Computed values

formula, symmetry, system, theory, result
ZrRuN2, R-3m, -1.5% uniaxial strain along [11-20], GGA-PBEsol, strain energy Es 3.608 meV per atom; applied uniaxial stress (σ > 0 for tension) -7.322 GPa
NaAgSe, P4/nmm, +1.5% biaxial strain in the (001) plane, LDA, minimum optical phonon frequency ω_min at the Γ point (imaginary modes negative) 59.57 cm^-1